formula; symmetry; system; method; remark; defect formation energy [eV]
tetragonal Mg₂Zn₃S₅; I4̄m2, tetragonal; neutral vacant S site (Vac_S) (site 1 of 3), 50-site supercell, all Δμ = 0 relative to the elemental phases; r2SCAN meta-GGA; -; 4.34
monoclinic Mn₆N; C2/m, monoclinic; neutral N interstitial (Nᵢ), 28-site supercell, μ_Mn at the Mn-rich limit; PET-OMat-S (machine-learned potential); -; 0.25
monoclinic Ti₃Ni₄Si₄; C2/m, monoclinic; neutral vacant Ti site (Vac_Ti) (13-fold site), 33-site supercell, all Δμ = 0 relative to the elemental phases; HSE06 hybrid DFT; doubtful: it includes the strain energy of another functional's geometry; 4.00
trigonal Zn₆S₃Se₂Te; P3m1, trigonal; neutral antisite Te on the Zn sublattice (Te_Zn) (site 4 of 6), 36-site supercell, all Δμ = 0 relative to the elemental phases; HSE06 hybrid DFT; -; 3.96
La3TlC; Pm-3m; neutral La vacancy, 35-atom cell, from the pure elements; PET-OMAD-S (machine-learned potential); -; 0.86
trigonal TiMn₃; P3m1, trigonal; neutral vacant Mn site (Vac_Mn) (site 1 of 5), 36-site supercell, μ_Mn at the Mn-rich limit; r2SCAN meta-GGA; doubtful: it includes the strain energy of another functional's geometry; 2.79
tetragonal IrCoNi₄Al₆; I4mm, tetragonal; neutral antisite Co on the Ni sublattice (Co_Ni) (site 1 of 4), 24-site supercell, all Δμ = 0 relative to the elemental phases; MACE-MPA-0 (machine-learned potential); -; 0.09
Sc2SeS; R3m; neutral C interstitial, 52-atom cell, from the pure elements; GGA-PBEsol; -; 3.35
orthorhombic Pt₃Sn₂; Cmcm, orthorhombic; neutral vacant Sn site (Vac_Sn) (8-fold site), 30-site supercell, μ_Pt at the Pt-rich limit; GGA-PBEsol; -; 1.57
triclinic molybdenum(VI) oxide; P1, triclinic; neutral vacant Mo site (Vac_Mo) (site 2 of 4), 32-site supercell, μ_Mo at the Mo-rich limit; AM05; doubtful: it includes the strain energy of another functional's geometry; 10.30
Zr2TaMoC4; P1; neutral H interstitial, 32-atom cell, from the pure elements; r2SCAN meta-GGA; -; 0.93
tetragonal Sc₂HfGa₅; I4mm, tetragonal; neutral vacant Sc site (Vac_Sc), 64-site supercell, all Δμ = 0 relative to the elemental phases; r2SCAN meta-GGA; doubtful; 2.37
ZrMo2N3; P63/mcm; neutral N vacancy, 36-atom cell, from the pure elements; r2SCAN meta-GGA; -; 2.79
rhombohedral Cd₅S₄Se; R3̄m, rhombohedral; neutral vacant S site (Vac_S) (site 1 of 2), 30-site supercell, all Δμ = 0 relative to the elemental phases; GGA-PBEsol; -; 2.18
cubic HfZr₃CN₃; Pm3̄m, cubic; neutral antisite N on the C sublattice (N_C), 32-site supercell, all Δμ = 0 relative to the elemental phases; GGA-PBEsol; -; -1.83
HfZrSn2S8; C2/m; neutral S vacancy (next to 2 Sn and 1 Zr), 24-atom cell, from the pure elements; r2SCAN meta-GGA; -; 1.75
cubic Fe₂AlGe; Pm3̄m, cubic; neutral antisite Al on the Fe sublattice (Al_Fe), 32-site supercell, all Δμ = 0 relative to the elemental phases; r2SCAN meta-GGA; -; 0.61
Sn4S5; I4/m; neutral H interstitial, 36-atom cell, S-rich; HSE06 hybrid DFT; doubtful: it includes the strain energy of another functional's geometry; -0.18
monoclinic Sc₃In₃Ga₂N₈; C2/m, monoclinic; neutral antisite Ga on the In sublattice (Ga_In) (site 1 of 2), 48-site supercell, all Δμ = 0 relative to the elemental phases; r2SCAN meta-GGA; -; -0.50
Fe13Ga9; C2/m; neutral Fe vacancy (site 4 of 6), 44-atom cell, Fe-rich; BEEF-vdW; doubtful: it includes the strain energy of another functional's geometry; 1.14
trigonal TaPt₃Se₆Te₂; P3m1, trigonal; neutral vacant Se site (Vac_Se) (site 1 of 6), 36-site supercell, all Δμ = 0 relative to the elemental phases; r2SCAN+rVV10; doubtful: it includes the strain energy of another functional's geometry; 2.69
SnGe5; P3m1; neutral Ge-on-Sn antisite (site 1 of 2), 48-atom cell, Sn-rich; r2SCAN meta-GGA; -; -0.24
monoclinic arsenic selenide; C2/m, monoclinic; neutral vacant Se site (Vac_Se) (site 2 of 3), 30-site supercell, μ_As at the As-rich limit; PBEsol+D3; doubtful: it includes the strain energy of another functional's geometry; 1.30
orthorhombic CuCoNiS₄; Imma, orthorhombic; neutral vacant Cu site (Vac_Cu), 28-site supercell, all Δμ = 0 relative to the elemental phases; MACE-MPA-0 (machine-learned potential); -; 0.99